First-principles data

According to r2SCAN+rVV10, orthorhombic I7 Rb1 Sn2 Tl2 in Imm2 has an avg. Bader vol. (Rb) of 31.8 Å³, an avg. Bader vol. (Tl) of 33.8 Å³, an avg. Bader vol. (Sn) of 25.6 Å³ and an avg. Bader vol. (I) of 51.3 Å³. At the r²SCAN level, monoclinic Cu5 S7 Sn2 in C2 shows an avg. Bader vol. (Cu) of 13.6 Å³, an avg. Bader vol. (Sn) of 18.7 Å³ and an avg. Bader vol. (S) of 24.0 Å³. According to r²SCAN, tetragonal Cu2 Pd5 Th1 in I4/mmm has an avg. Bader vol. (Th) of 18.6 Å³, an avg. Bader vol. (Pd) of 17.0 Å³ and an avg. Bader vol. (Cu) of 11.4 Å³. At the r²SCAN level, orthorhombic Ag4 Ba1 Ga2 in Cmmm shows an avg. Bader vol. (Ba) of 26.6 Å³, an avg. Bader vol. (Ag) of 21.1 Å³ and an avg. Bader vol. (Ga) of 20.5 Å³. At the r2SCAN+rVV10 level, monoclinic La1 Sb6 Sc5 in C2/m shows an avg. Bader vol. (La) of 22.5 Å³, an avg. Bader vol. (Sc) of 12.5 Å³ and an avg. Bader vol. (Sb) of 39.3 Å³. At the r²SCAN level, monoclinic O6 Pa1 Sc1 V1 in C2 shows an avg. Bader vol. (Sc) of 8.2 Å³, an avg. Bader vol. (Pa) of 15.9 Å³, an avg. Bader vol. (V) of 6.8 Å³ and an avg. Bader vol. (O) of 13.2 Å³. According to r²SCAN, La3Co7Pd2 in R-3m has an avg. Bader vol. (La) of 20.1 Å³, an avg. Bader vol. (Co) of 15.0 Å³ and an avg. Bader vol. (Pd) of 17.4 Å³. According to r2SCAN+rVV10, triclinic C7H8ClCuN3O2 in P-1 has an avg. Bader vol. (Cu) of 10.8 Å³, an avg. Bader vol. (C) of 8.1 Å³, an avg. Bader vol. (O) of 16.2 Å³, an avg. Bader vol. (N) of 12.6 Å³, an avg. Bader vol. (H) of 5.3 Å³ and an avg. Bader vol. (Cl) of 29.0 Å³.